Relaxed structures from a DFT study of Mn substituting for Si at the Σ5 (210)[001] symmetric tilt grain boundary in fluorite NiSi2

They can include metastable forms and reference structures, such as a clean host or a free molecule. Learned potentials proposed many of the starting structures, and made any amorphous part.

A slab (1 Mn, 84 Ni and 167 Si atoms, net moment 4.4 μB), relaxed in r2SCAN with the first 42 atoms held:
252
Lattice="10.7722 0 0 5.3861 12.0437 0 0 0 38.74" pbc="T T F"
Si 4.012 5.509 17.195
Si 6.872 5.541 17.186
Si 9.374 5.605 17.165
Si 12.158 5.59 17.237
Si 12.091 11.531 17.195
Si 6.681 11.626 17.165
Si 9.465 11.612 17.237
Si 14.951 11.562 17.186
Ni 5.518 3.776 17.561
Ni 10.69 3.77 17.592
Ni 7.997 9.792 17.592
Ni 13.597 9.798 17.561
Si 9.658 1.778 18.172
Si 6.965 7.8 18.172
Si 6.601 1.78 18.279
Si 3.908 7.803 18.279
Si 2.777 2.06 18.673
Si 10.856 8.082 18.673
Si 12.164 4.05 19.293
Si 4.039 4.059 19.288
Ni 2.717 5.968 19.281
Si 9.471 10.072 19.293
Si 12.118 10.081 19.288
Ni 10.796 11.989 19.281
Si 9.286 4.133 19.361
Si 6.593 10.155 19.361
Si 6.804 3.947 19.474
Si 14.883 9.969 19.474
Ni 10.624 0.05 19.753
Ni 7.931 6.073 19.753
Si 1.223 1.742 20.458
Si 4.324 1.721 20.476
Ni 6.716 1.801 20.549
Si 9.167 1.834 20.487
Si 12.403 7.743 20.476
Ni 4.023 7.823 20.549
Si 9.302 7.764 20.458
Si 6.474 7.856 20.487
Ni 10.736 3.636 21.116
Ni 8.043 9.658 21.116
Ni 5.267 3.76 21.173
Ni 13.346 9.782 21.173
Si 9.517 1.738 6.508
Si 6.821 7.758 6.506
Si 1.121 2.017 6.763
Si 9.194 8.044 6.766
Ni 8.137 5.954 7.137
Ni 5.445 11.974 7.137
Si 9.698 4.136 7.478
Si 6.624 4.196 7.548
Si 7.008 10.156 7.478
Si 14.701 10.217 7.548
Si 4.1 4.178 7.63
Si 12.177 10.2 7.631
Ni 12.172 4.11 7.698
Ni 9.485 10.136 7.7
Ni 8.036 2.371 8.143
Ni 5.342 8.393 8.142
Ni 2.887 2.254 8.202
Ni 10.965 8.275 8.203
Si 12.219 6.391 8.549
Si 4.14 0.371 8.551
Si 6.697 0.512 8.59
Si 4.003 6.533 8.589
Si 1.442 0.541 8.798
Si 9.409 0.557 8.764
Si 6.715 6.58 8.765
Si 9.521 6.562 8.798
Ni 5.394 4.84 9.513
Ni 10.762 4.782 9.516
Ni 8.069 10.803 9.516
Ni 13.472 10.861 9.513
Si 1.409 3.006 9.841
Si 9.489 9.028 9.842
Si 6.737 3.007 9.899
Si 9.412 2.984 9.894
Si 4.044 9.029 9.899
Si 6.718 9.006 9.893
Si 4.093 2.992 9.952
Si 12.172 9.013 9.952
Ni 5.423 1.169 10.507
Ni 13.502 7.19 10.507
Ni 10.792 1.21 10.558
Ni 8.099 7.232 10.558
Si 4.044 5.434 11.184
Si 6.761 5.442 11.184
Si 9.428 5.427 11.175
Si 12.161 5.429 11.155
Si 6.735 11.449 11.175
Si 9.467 11.451 11.155
Si 12.123 11.456 11.185
Si 14.839 11.464 11.184
Ni 8.085 3.612 11.747
Ni 5.392 9.634 11.747
Ni 2.723 3.621 11.785
Ni 10.802 9.643 11.785
Si 1.362 1.84 12.322
Si 4.072 1.803 12.291
Si 6.748 1.801 12.296
Si 9.443 1.827 12.323
Si 4.055 7.823 12.296
Si 6.75 7.849 12.322
Si 12.151 7.824 12.291
Si 9.441 7.862 12.322
Ni 2.72 0.043 12.958
Ni 8.093 0.036 12.978
Ni 5.399 6.058 12.978
Ni 10.799 6.064 12.957
Si 6.737 4.249 13.523
Si 9.454 4.261 13.517
Si 6.761 10.283 13.517
Si 14.816 10.271 13.523
Si 4.058 4.248 13.581
Si 12.136 4.256 13.565
Si 9.443 10.277 13.566
Si 12.137 10.269 13.581
Ni 5.41 2.419 14.076
Ni 10.777 2.452 14.103
Ni 13.489 8.44 14.076
Ni 8.084 8.473 14.102
Si 1.378 0.691 14.747
Si 9.43 0.666 14.745
Si 6.737 6.688 14.745
Si 9.457 6.713 14.747
Si 6.757 0.647 14.756
Si 4.04 0.672 14.778
Si 4.064 6.668 14.756
Si 12.119 6.694 14.777
Ni 8.098 4.904 15.271
Ni 5.404 10.926 15.271
Ni 2.702 4.897 15.369
Ni 10.781 10.92 15.37
Si 4.08 3.054 15.94
Si 6.773 3.056 15.856
Si 9.422 3.098 15.859
Si 4.08 9.078 15.856
Si 6.729 9.12 15.859
Si 12.159 9.075 15.94
Si 12.105 3.088 15.955
Si 9.412 9.11 15.955
Ni 2.688 1.305 16.555
Ni 8.096 1.273 16.566
Ni 5.403 7.295 16.566
Ni 10.767 7.327 16.555
Si 12.16 5.447 21.508
Si 4.001 5.647 21.483
Si 9.459 11.473 21.506
Si 12.081 11.671 21.487
Si 9.382 5.47 21.585
Si 6.691 11.494 21.583
Si 6.713 5.463 21.666
Si 14.79 11.486 21.663
Ni 2.712 1.216 22.203
Ni 10.796 7.235 22.194
Ni 8.159 1.232 22.425
Ni 5.464 7.248 22.427
Si 1.353 3.011 22.848
Si 6.718 3.004 22.785
Si 9.436 9.032 22.838
Si 14.802 9.027 22.777
Si 4.019 3.031 22.88
Si 9.465 3.026 22.938
Si 6.768 9.049 22.929
Si 12.09 9.056 22.87
Ni 8.103 4.829 23.444
Ni 2.678 4.864 23.366
Ni 5.412 10.857 23.434
Ni 10.746 10.894 23.357
Si 1.384 0.597 24.024
Si 4.03 0.618 24.016
Si 9.47 6.613 24.012
Si 12.119 6.637 24.003
Si 6.736 0.591 24.073
Si 9.473 0.593 24.108
Si 4.046 6.609 24.083
Si 6.778 6.608 24.111
Ni 5.386 2.388 24.647
Ni 13.463 8.418 24.631
Ni 10.846 2.39 24.705
Ni 8.159 8.41 24.679
Si 4.05 4.21 25.207
Si 6.737 4.176 25.235
Si 9.454 4.191 25.247
Si 12.169 4.216 25.225
Si 6.767 10.212 25.23
Si 9.458 10.247 25.211
Si 12.124 10.238 25.181
Si 14.818 10.201 25.216
Ni 10.808 5.997 25.785
Ni 8.095 12.024 25.81
Ni 5.395 5.972 25.886
Ni 13.473 11.996 25.863
Si 4.038 7.787 26.438
Si 6.766 7.769 26.438
Si 12.142 7.798 26.427
Si 1.385 1.759 26.485
Si 4.071 1.766 26.453
Si 6.733 1.77 26.46
Si 9.44 1.751 26.462
Si 9.483 7.778 26.452
Ni 8.087 3.545 27.023
Ni 2.751 3.578 27.02
Ni 5.405 9.564 26.99
Ni 10.813 9.614 26.983
Si 9.445 5.362 27.585
Si 12.161 5.382 27.579
Si 6.723 11.39 27.601
Si 9.458 11.4 27.59
Si 6.741 5.334 27.701
Si 4.065 5.378 27.714
Si 12.149 11.38 27.667
Si 14.826 11.356 27.656
Ni 5.407 1.143 28.229
Ni 10.77 1.111 28.218
Ni 8.128 7.124 28.173
Ni 13.462 7.186 28.192
Si 1.34 2.924 28.808
Si 6.803 8.912 28.783
Si 9.45 8.941 28.809
Si 4.043 2.928 28.906
Si 9.45 2.942 28.861
Si 4.076 8.942 28.899
Si 12.116 8.973 28.858
Si 6.748 2.968 28.956
Ni 10.809 4.752 29.244
Ni 8.09 10.742 29.247
Ni 5.378 4.733 29.436
Ni 13.493 10.743 29.405
Si 3.986 0.462 29.999
Si 6.81 0.522 30.017
Si 12.101 6.516 29.994
Si 9.469 0.54 30.104
Si 6.845 6.469 30.081
Si 4.073 6.609 30.081
Si 1.242 0.347 30.184
Si 9.358 6.424 30.207
Ni 5.559 8.303 30.486
Ni 2.568 2.208 30.553
Ni 8.167 2.339 30.621
Ni 10.729 8.286 30.56
Si 9.583 4.11 31.195
Si 12.052 4.078 31.172
Si 6.923 10.034 31.192
Si 9.377 10.105 31.195
Si 4.024 3.987 31.283
Si 12.177 10.072 31.308
Mn 15.083 10.317 31.305
Ni 2.664 5.848 31.649
Ni 10.784 11.907 31.629
Si 6.512 1.869 32.084
Si 12.336 7.747 32.203
Si 4.127 1.717 32.251

A slab (1 Mn, 84 Ni and 167 Si atoms, net moment 4.5 μB), relaxed in r2SCAN with the first 42 atoms held:
252
Lattice="10.7722 0 0 5.3861 12.0437 0 0 0 38.74" pbc="T T F"
Si 4.012 5.509 17.195
Si 6.872 5.541 17.186
Si 9.374 5.605 17.165
Si 12.158 5.59 17.237
Si 12.091 11.531 17.195
Si 6.681 11.626 17.165
Si 9.465 11.612 17.237
Si 14.951 11.562 17.186
Ni 5.518 3.776 17.561
Ni 10.69 3.77 17.592
Ni 7.997 9.792 17.592
Ni 13.597 9.798 17.561
Si 9.658 1.778 18.172
Si 6.965 7.8 18.172
Si 6.601 1.78 18.279
Si 3.908 7.803 18.279
Si 2.777 2.06 18.673
Si 10.856 8.082 18.673
Si 12.164 4.05 19.293
Si 4.039 4.059 19.288
Ni 2.717 5.968 19.281
Si 9.471 10.072 19.293
Si 12.118 10.081 19.288
Ni 10.796 11.989 19.281
Si 9.286 4.133 19.361
Si 6.593 10.155 19.361
Si 6.804 3.947 19.474
Si 14.883 9.969 19.474
Ni 10.624 0.05 19.753
Ni 7.931 6.073 19.753
Si 1.223 1.742 20.458
Si 4.324 1.721 20.476
Ni 6.716 1.801 20.549
Si 9.167 1.834 20.487
Si 12.403 7.743 20.476
Ni 4.023 7.823 20.549
Si 9.302 7.764 20.458
Si 6.474 7.856 20.487
Ni 10.736 3.636 21.116
Ni 8.043 9.658 21.116
Ni 5.267 3.76 21.173
Ni 13.346 9.782 21.173
Si 9.418 1.66 6.503
Si 6.73 7.768 6.487
Si 9.121 8.081 6.747
Mn 11.588 2.899 7.129
Ni 8.063 6.001 7.112
Ni 5.373 11.95 7.136
Si 9.362 4.102 7.446
Si 4.348 3.875 7.512
Si 6.948 10.152 7.469
Si 6.711 4.179 7.563
Si 12.15 10.227 7.63
Si 14.671 10.205 7.553
Ni 9.412 10.162 7.68
Ni 2.362 4.715 8.029
Ni 7.977 2.319 8.189
Ni 5.262 8.355 8.155
Ni 10.897 8.355 8.205
Ni 2.95 2.266 8.267
Si 4.128 0.353 8.568
Si 6.662 0.486 8.633
Si 3.943 6.446 8.63
Si 1.411 0.608 8.708
Si 9.536 6.541 8.719
Si 12.151 6.587 8.686
Si 9.396 0.56 8.779
Si 6.651 6.58 8.75
Ni 10.842 4.705 9.303
Ni 5.414 4.799 9.492
Ni 8.015 10.817 9.506
Ni 13.466 10.848 9.525
Si 9.437 9.051 9.843
Si 1.471 2.995 9.858
Si 6.731 2.964 9.948
Si 9.413 2.983 9.887
Si 6.695 8.985 9.868
Si 14.787 9.013 9.919
Si 4.117 2.98 10.014
Si 12.147 9.024 9.961
Ni 8.118 7.198 10.51
Ni 5.394 1.134 10.561
Ni 10.789 1.229 10.561
Ni 13.468 7.213 10.562
Si 9.481 5.389 11.073
Si 12.134 5.398 11.108
Si 4.035 5.432 11.16
Si 6.769 5.434 11.17
Si 9.422 11.431 11.162
Si 12.114 11.441 11.204
Si 6.716 11.469 11.164
Si 14.845 11.461 11.184
Ni 8.105 3.623 11.743
Ni 5.402 9.625 11.738
Ni 2.713 3.624 11.806
Ni 10.777 9.633 11.783
Si 1.353 1.837 12.334
Si 4.056 1.796 12.324
Si 6.757 1.797 12.305
Si 9.452 1.831 12.329
Si 4.047 7.831 12.312
Si 6.764 7.834 12.293
Si 9.427 7.841 12.304
Si 12.129 7.83 12.327
Ni 10.783 6.038 12.917
Ni 2.697 0.04 12.969
Ni 8.103 0.033 12.979
Ni 5.397 6.056 12.954
Si 6.747 4.255 13.518
Si 9.447 4.257 13.52
Si 6.754 10.276 13.515
Si 14.822 10.262 13.521
Si 4.057 4.253 13.584
Si 12.129 4.256 13.577
Si 9.429 10.275 13.566
Si 12.128 10.267 13.576
Ni 5.418 2.425 14.077
Ni 10.774 2.45 14.114
Ni 13.483 8.449 14.094
Ni 8.078 8.463 14.092
Si 4.064 6.669 14.748
Si 6.731 6.682 14.736
Si 9.455 6.702 14.73
Si 6.762 0.645 14.757
Si 1.369 0.687 14.758
Si 4.037 0.674 14.775
Si 9.431 0.661 14.75
Si 12.11 6.688 14.757
Ni 8.093 4.904 15.279
Ni 5.402 10.917 15.277
Ni 2.702 4.903 15.372
Ni 10.778 10.921 15.365
Si 4.081 3.058 15.939
Si 6.774 3.055 15.859
Si 9.418 3.1 15.863
Si 4.078 9.074 15.863
Si 6.73 9.114 15.855
Si 9.408 9.107 15.947
Si 12.155 9.079 15.947
Si 12.107 3.091 15.957
Ni 10.767 7.324 16.543
Ni 2.69 1.308 16.554
Ni 8.096 1.272 16.569
Ni 5.404 7.291 16.562
Si 12.157 5.449 21.507
Si 4.002 5.647 21.487
Si 9.464 11.471 21.508
Si 12.081 11.669 21.487
Si 9.384 5.471 21.585
Si 6.691 11.494 21.585
Si 6.712 5.463 21.666
Si 14.791 11.485 21.666
Ni 2.716 1.215 22.197
Ni 10.795 7.237 22.195
Ni 8.157 1.229 22.425
Ni 5.464 7.25 22.425
Si 1.356 3.011 22.842
Si 6.722 3.005 22.782
Si 9.435 9.033 22.842
Si 14.801 9.026 22.782
Si 4.016 3.033 22.877
Si 9.463 3.026 22.933
Si 6.77 9.048 22.934
Si 12.095 9.054 22.877
Ni 8.104 4.832 23.442
Ni 2.672 4.867 23.364
Ni 5.411 10.853 23.442
Ni 10.752 10.889 23.364
Si 1.389 0.596 24.016
Si 4.038 0.62 24.006
Si 9.468 6.618 24.016
Si 12.117 6.641 24.006
Si 6.737 0.591 24.079
Si 9.473 0.591 24.109
Si 4.043 6.613 24.078
Si 6.78 6.613 24.109
Ni 5.387 2.394 24.643
Ni 13.466 8.416 24.643
Ni 10.85 2.388 24.691
Ni 8.158 8.411 24.691
Si 4.048 4.213 25.195
Si 6.739 4.181 25.232
Si 9.461 4.191 25.241
Si 12.161 4.219 25.22
Si 6.767 10.213 25.241
Si 9.468 10.241 25.221
Si 12.128 10.235 25.195
Si 14.819 10.203 25.232
Ni 10.803 6.004 25.789
Ni 8.11 12.026 25.789
Ni 5.393 5.978 25.869
Ni 13.472 12 25.869
Si 4.072 1.769 26.445
Si 12.152 7.791 26.445
Si 1.395 1.757 26.468
Si 6.737 1.776 26.458
Si 9.444 1.756 26.452
Si 4.044 7.798 26.458
Si 6.751 7.778 26.452
Si 9.474 7.779 26.468
Ni 2.746 3.577 27.003
Ni 8.096 3.551 27.009
Ni 5.403 9.572 27.009
Ni 10.826 9.598 27.003
Si 9.424 5.381 27.587
Si 12.162 5.386 27.581
Si 6.731 11.403 27.587
Si 9.47 11.408 27.581
Si 6.748 5.339 27.677
Si 4.069 5.362 27.678
Si 12.148 11.384 27.678
Si 14.828 11.361 27.678
Ni 10.785 1.12 28.191
Ni 5.409 1.159 28.22
Ni 8.092 7.142 28.191
Ni 13.488 7.181 28.22
Si 1.337 2.936 28.802
Si 9.416 8.958 28.802
Si 4.051 2.943 28.889
Si 9.451 2.912 28.852
Si 6.758 8.934 28.852
Si 12.13 8.965 28.889
Si 6.77 2.967 28.96
Si 4.077 8.988 28.96
Ni 10.788 4.751 29.22
Ni 8.095 10.773 29.221
Ni 5.402 4.742 29.411
Ni 13.481 10.764 29.411
Si 3.985 0.49 29.995
Si 6.825 0.529 30.021
Si 12.064 6.512 29.995
Si 4.132 6.551 30.021
Si 9.498 0.49 30.105
Si 6.805 6.512 30.105
Si 1.238 0.382 30.211
Si 9.317 6.404 30.211
Ni 2.581 2.253 30.549
Ni 10.661 8.275 30.549
Ni 8.193 2.323 30.626
Ni 5.5 8.345 30.626
Si 9.596 4.099 31.179
Si 12.043 4.114 31.16
Si 6.903 10.121 31.179
Si 9.35 10.136 31.161
Si 4.048 4.039 31.254
Si 12.127 10.061 31.254
Ni 2.7 5.903 31.626
Ni 10.779 11.925 31.626
Si 6.528 1.872 32.074
Si 3.835 7.893 32.074
Si 4.156 1.774 32.237
Si 12.235 7.796 32.237

A slab (84 Ni and 168 Si atoms), relaxed in r2SCAN with the first 42 atoms held:
252
Lattice="10.7722 0 0 5.3861 12.0437 0 0 0 38.74" pbc="T T F"
Si 4.012 5.509 17.195
Si 6.872 5.541 17.186
Si 9.374 5.605 17.165
Si 12.158 5.59 17.237
Si 12.091 11.531 17.195
Si 6.681 11.626 17.165
Si 9.465 11.612 17.237
Si 14.951 11.562 17.186
Ni 5.518 3.776 17.561
Ni 10.69 3.77 17.592
Ni 7.997 9.792 17.592
Ni 13.597 9.798 17.561
Si 9.658 1.778 18.172
Si 6.965 7.8 18.172
Si 6.601 1.78 18.279
Si 3.908 7.803 18.279
Si 2.777 2.06 18.673
Si 10.856 8.082 18.673
Si 12.164 4.05 19.293
Si 4.039 4.059 19.288
Ni 2.717 5.968 19.281
Si 9.471 10.072 19.293
Si 12.118 10.081 19.288
Ni 10.796 11.989 19.281
Si 9.286 4.133 19.361
Si 6.593 10.155 19.361
Si 6.804 3.947 19.474
Si 14.883 9.969 19.474
Ni 10.624 0.05 19.753
Ni 7.931 6.073 19.753
Si 1.223 1.742 20.458
Si 4.324 1.721 20.476
Ni 6.716 1.801 20.549
Si 9.167 1.834 20.487
Si 12.403 7.743 20.476
Ni 4.023 7.823 20.549
Si 9.302 7.764 20.458
Si 6.474 7.856 20.487
Ni 10.736 3.636 21.116
Ni 8.043 9.658 21.116
Ni 5.267 3.76 21.173
Ni 13.346 9.782 21.173
Si 6.752 7.724 6.461
Si 9.657 1.616 6.563
Si 9.072 8.195 6.792
Ni 8.126 6.012 7.136
Ni 5.408 11.78 7.149
Ni 2.749 5.369 7.19
Si 7.116 10.108 7.425
Si 4.439 4.031 7.543
Si 9.455 4.134 7.492
Si 14.589 10.186 7.533
Si 11.849 4.016 7.567
Si 6.801 4.162 7.574
Ni 9.55 10.248 7.7
Si 12.112 10.249 7.653
Ni 5.336 8.441 8.129
Ni 8.131 2.325 8.187
Ni 2.792 2.468 8.162
Ni 10.898 8.325 8.221
Si 4.065 0.486 8.534
Si 6.709 0.531 8.606
Si 4.081 6.521 8.587
Si 12.156 6.464 8.606
Si 1.409 0.643 8.655
Si 9.446 0.5 8.784
Si 6.693 6.613 8.757
Si 9.547 6.563 8.774
Ni 10.747 4.735 9.501
Ni 5.486 4.808 9.51
Ni 13.455 10.848 9.532
Ni 8.063 10.866 9.491
Si 1.386 2.966 9.914
Si 4.087 3.018 9.922
Si 6.796 2.975 9.94
Si 6.729 9.041 9.873
Si 14.803 9.016 9.88
Si 9.465 9.084 9.86
Si 9.408 2.966 9.983
Si 12.166 9.005 9.954
Ni 5.389 1.189 10.484
Ni 8.11 7.248 10.531
Ni 13.509 7.176 10.488
Ni 10.804 1.2 10.575
Si 4.063 5.416 11.144
Si 12.153 5.423 11.136
Si 9.457 11.459 11.148
Si 6.795 5.446 11.198
Si 9.421 5.426 11.177
Si 6.736 11.451 11.152
Si 12.099 11.468 11.184
Si 14.84 11.461 11.185
Ni 5.39 9.629 11.731
Ni 2.718 3.624 11.778
Ni 8.088 3.614 11.809
Ni 10.798 9.642 11.787
Si 1.37 1.83 12.344
Si 4.065 1.806 12.29
Si 6.726 1.806 12.298
Si 9.454 1.825 12.343
Si 4.05 7.822 12.285
Si 12.159 7.824 12.287
Si 6.749 7.851 12.306
Si 9.439 7.863 12.318
Ni 10.801 6.067 12.948
Ni 2.723 0.036 12.956
Ni 8.084 0.047 12.966
Ni 5.397 6.057 12.96
Si 6.728 4.252 13.544
Si 9.465 4.266 13.539
Si 6.758 10.282 13.505
Si 14.814 10.272 13.512
Si 4.055 4.252 13.573
Si 12.137 4.259 13.567
Si 9.443 10.273 13.568
Si 12.135 10.273 13.578
Ni 5.395 2.418 14.081
Ni 10.789 2.451 14.115
Ni 13.491 8.446 14.074
Ni 8.078 8.469 14.096
Si 9.426 0.667 14.742
Si 4.064 6.672 14.746
Si 6.732 6.686 14.74
Si 9.458 6.715 14.746
Si 6.753 0.648 14.755
Si 1.384 0.685 14.753
Si 4.036 0.669 14.783
Si 12.119 6.699 14.773
Ni 8.098 4.909 15.282
Ni 5.401 10.925 15.264
Ni 2.705 4.903 15.365
Ni 10.782 10.918 15.37
Si 4.074 3.055 15.943
Si 6.77 3.055 15.857
Si 9.422 3.097 15.863
Si 4.079 9.078 15.855
Si 6.726 9.121 15.856
Si 12.161 9.076 15.939
Si 12.112 3.09 15.962
Si 9.41 9.107 15.953
Ni 2.688 1.304 16.56
Ni 8.095 1.273 16.565
Ni 5.404 7.294 16.563
Ni 10.768 7.327 16.553
Si 12.157 5.448 21.507
Si 4.002 5.647 21.487
Si 9.464 11.47 21.507
Si 12.081 11.669 21.487
Si 9.384 5.471 21.585
Si 6.691 11.493 21.585
Si 6.712 5.463 21.666
Si 14.791 11.486 21.666
Ni 2.716 1.215 22.196
Ni 10.795 7.237 22.196
Ni 8.157 1.229 22.425
Ni 5.465 7.25 22.424
Si 1.356 3.011 22.842
Si 6.722 3.005 22.783
Si 9.435 9.033 22.842
Si 14.801 9.027 22.782
Si 4.016 3.033 22.877
Si 9.463 3.026 22.934
Si 6.77 9.048 22.933
Si 12.095 9.054 22.877
Ni 8.105 4.832 23.442
Ni 2.672 4.867 23.364
Ni 5.411 10.853 23.442
Ni 10.752 10.889 23.364
Si 1.389 0.596 24.016
Si 4.038 0.62 24.006
Si 9.468 6.618 24.016
Si 12.117 6.642 24.006
Si 6.737 0.591 24.079
Si 9.473 0.591 24.11
Si 4.043 6.613 24.078
Si 6.78 6.614 24.109
Ni 5.387 2.395 24.643
Ni 13.466 8.417 24.643
Ni 10.851 2.389 24.691
Ni 8.158 8.411 24.69
Si 4.049 4.213 25.195
Si 6.74 4.181 25.232
Si 9.461 4.191 25.241
Si 12.161 4.219 25.221
Si 6.768 10.213 25.241
Si 9.468 10.241 25.221
Si 12.128 10.235 25.195
Si 14.819 10.203 25.232
Ni 10.803 6.004 25.79
Ni 8.11 12.026 25.79
Ni 5.393 5.979 25.869
Ni 13.472 12 25.869
Si 4.072 1.769 26.445
Si 12.152 7.791 26.445
Si 1.395 1.757 26.468
Si 6.737 1.776 26.458
Si 9.444 1.756 26.452
Si 4.044 7.798 26.458
Si 6.751 7.778 26.452
Si 9.474 7.779 26.468
Ni 2.746 3.577 27.004
Ni 8.096 3.551 27.009
Ni 5.403 9.573 27.009
Ni 10.825 9.599 27.003
Si 9.424 5.381 27.587
Si 12.163 5.386 27.581
Si 6.731 11.403 27.587
Si 9.47 11.408 27.581
Si 6.749 5.34 27.677
Si 4.069 5.363 27.678
Si 12.148 11.385 27.678
Si 14.828 11.361 27.678
Ni 10.785 1.12 28.191
Ni 5.409 1.159 28.22
Ni 8.092 7.142 28.191
Ni 13.488 7.181 28.22
Si 1.337 2.936 28.802
Si 9.416 8.958 28.802
Si 4.051 2.944 28.889
Si 9.451 2.913 28.853
Si 6.758 8.935 28.853
Si 12.13 8.966 28.889
Si 6.77 2.967 28.96
Si 4.077 8.989 28.96
Ni 10.788 4.752 29.221
Ni 8.095 10.773 29.221
Ni 5.402 4.742 29.411
Ni 13.481 10.764 29.411
Si 3.985 0.49 29.996
Si 6.825 0.529 30.021
Si 12.064 6.512 29.995
Si 4.132 6.551 30.021
Si 9.498 0.491 30.105
Si 6.805 6.513 30.105
Si 1.239 0.382 30.211
Si 9.318 6.404 30.211
Ni 2.581 2.253 30.549
Ni 10.661 8.275 30.549
Ni 8.193 2.323 30.626
Ni 5.5 8.345 30.626
Si 9.597 4.099 31.179
Si 12.043 4.114 31.161
Si 6.904 10.121 31.179
Si 9.35 10.136 31.161
Si 4.048 4.04 31.254
Si 12.127 10.062 31.254
Ni 2.7 5.903 31.626
Ni 10.78 11.925 31.626
Si 6.529 1.872 32.075
Si 3.835 7.894 32.074
Si 4.156 1.775 32.237
Si 12.235 7.796 32.237
